Calculated properties

Calculations on the etch step (*N)SiF3 + H(g) → *N• + SiHF3(g) (H• breaking the last Si-N back bond, from the Si side; once the site has reacted with 2 HF) on (0001)-oriented β-Si₃N₄ capped with F and NH at respective areal densities of 6.0 and 6.0 per nm² (simulation cell of 1.50 nm²) with r2SCAN+rVV10 yield a Si-H distance at the transition state (a bond that the reaction forms) of 1.55 Å and a silicon–nitrogen separation in the transition state for the bond that breaks of 1.93 Å.